{"formula": "germanium(II) fluoride", "sg": "P2_12_12_1, #19", "case": "hole transport", "xc": "r2SCAN with spin–orbit coupling", "thermopower at 300 K for a doping level of 1e+18 cm⁻³ [uV/K]": 609, "thermopower at 300 K for a doping level of 1e+19 cm⁻³ [uV/K]": 411, "thermopower at 300 K for a doping level of 1e+20 cm⁻³ [uV/K]": 221, "thermopower at 300 K for a doping level of 1e+21 cm⁻³ [uV/K]": 79}